DFT results

| compound | space group | case | method | result | observed |
|---|---|---|---|---|---|
| Pu2O2S | P-3m1, No. 164 | - | DFT-PBEsol | lattice parameter a 3.811 Å; c 6.540 Å | a = 3.93, c = 6.77 Å (Ce2O2S type) |
| AgCuAsO4 | I-4, No. 82 | Pb-on-Ag substitution (Pb_Ag), 1/4 substitution | DFT-r2SCAN | substitutional energy -1.38 eV | - |